Calculated properties

Q: What does SevenNet-l3i5 (machine-learned potential) give for a neutral Rh vacancy in RhPt (R-3m) (32-atom cell, Rh-rich)?
A: The energy of formation is 0.7 eV.

Q: What does PBEsol give for a neutral vacant Si site (site 2 of 5) in monoclinic SnSi₅Ge₆ (No. 8) (36-atom supercell, elemental reference states)?
A: The energy of formation is 2.6 eV.

Q: What does r2SCAN give for the (010) surface of monoclinic TaW₂Ge₂Si₄ (No. 8) (d_slab = 9.2 Å)?
A: The workfunction is 4.3 eV.

Q: What does LDA give for a sheet of 3R-MoSSe (R3m) (1 layer) (remark: doubtful)?
A: The CBM depth below vacuum is 4.6 eV.

Q: What does SevenNet-0 (machine-learned potential) give for Se-site Sb in rhombohedral ordered SnS₀.₅Se₀.₅ (No. 166) (on 1 of 7 sublattice sites)?
A: The substitution energy E_sub is 0.9 eV.

Q: What does PET-OMAD-S (machine-learned potential) give for the (100) surface of SiGe (Pmma) (9.8 Å film, hydrogen-capped)?
A: The E_surf with the bulk solid and H₂ molecules as reference states is 0.219 J/m2.

Q: What does PBE give for tetragonal BaSrAl₇Ge (No. 99)?
A: The density of electronic states g(E) within roughly 0.4 eV on either side of the Fermi level is 0.342 states/eV per atom.

Task: estimate the PET-OMat-S (machine-learned potential) result for a neutral Se antisite on the W site in trigonal WVS₂Se₂ (No. 156) (24-atom supercell, elemental reference states) (remark: doubtful: it includes the strain energy of another functional's geometry).
Answer: energy of formation 5.3 eV

Q: What does PBEsol give for a neutral vacant Ti site in FeB-type TiSi (No. 62) (in the silicon-rich limit, using a cell of 32 atoms)?
A: The energy of formation is 1.8 eV.

Task: estimate the r2SCAN+D3(BJ) result for a freestanding sheet of orthorhombic Cu₂TeS₂Se₂ (No. 42) (1-layer) (remark: doubtful).
Answer: CBM depth below vacuum 5.1 eV

Q: What does PBEsol give for the (10-10) surface of RuNi2Si6 (P-3m1) (13.3 Å film)?
A: The density of electronic states g(E) within roughly 0.2 eV on either side of the Fermi level is 0.320 states/eV per atom.

Task: estimate the PBE result for a (100)-oriented film of ordered Ta₀.₈Nb₀.₂C (film thickness ~9 Å, {211}-oriented with respect to the parent cubic axes, Ti in place of the outermost Ta).
Answer: workfunction 4.0 eV

Task: estimate the PBEsol result for the (010) surface of orthorhombic Ga₂AlAs₂Sb (No. 44) (d_slab = 8.3 Å).
Answer: surface energy per unit area 0.6 J/m2

Q: What does PBE give for trigonal La₂YLuO₆ (No. 156)?
A: The wavenumber of the lowest-lying optical phonon at the Brillouin zone centre (negative if imaginary) is 57.74 cm-1.

Task: estimate the PBE result for a neutral vacant Zr site in baddeleyite (ZrO₂) (supercell size: 24 atoms) (remark: doubtful: the moment doesn't fit the electron count, so bands are partly filled on this k-mesh).
Answer: net magnetic moment of the simulation cell (spin only) 2.28 μB and largest local magnetic moment (spin contribution) 0.701 μB

Q: What does PBE give for a freestanding sheet of Hf₂Ta₂S₄TeSe₃ (remark: doubtful)?
A: The density of electronic states g(E) within roughly 0.4 eV on either side of the Fermi level is 0.381 states/eV per atom.